Computed values

ZnSiAsP in I212121 by r²SCAN => average on-site IFC (Zn) 113 N/m, average on-site IFC (Si) 229 N/m, average on-site IFC (As) 197 N/m, average on-site IFC (P) 198 N/m
vanadium(III) bromide (VBr3) in P-1 by r2SCAN+U+rVV10 => average on-site IFC (V) 163 N/m, average on-site IFC (Br) 84 N/m